Computed values

monoclinic Gd3RbTl2S6 (C2/m); hybrid DFT (HSE06); theoretical bandgap 2.4 eV